DFT results

crystal  case  functional  remark  ionisation energy [eV]
Si₃H  free-standing 2D crystal, 2L, θ = 180°, H-over-hollow registry  rev-vdW-DF2  -  4.8
MoTe2  sheet, two layers, turned 180°, Te over Mo  r2SCAN+rVV10  -  4.9
GaSe  sheet, two layers, turned 180°, Se over Ga  LAK  -  5.8
indium monoselenide  free-standing 2D crystal, 2L, θ = 180°, Se-over-hollow registry  PBEsol+D3(BJ)  -  5.4
ordered In₀.₅Ga₀.₅S  free-standing 2D crystal, bilayer, 0° twist, S over deeper-lying S  r2SCAN+D3(BJ)  doubtful  5.9
GaS  sheet, two layers, parallel, S over Ga  PBE+D3(BJ)  -  6.0
ordered In₀.₅Ga₀.₅Se  free-standing 2D crystal, bilayer, 0° twist, Se atop Se  PBE+D3(BJ)  doubtful  5.8
MoSTe  free-standing 2D crystal, 2L, θ = 180°, S atop Te  HSEsol  doubtful  3.6